{"compound": "MgHg3ZnTe5", "space_group": "R3m", "method": "GGA-PBEsol", "formation enthalpy [eV/atom]": -0.32}